According to r²SCAN, ScNi4Cu in F-43m has a formation energy from the elements of -0.3 eV atom⁻¹.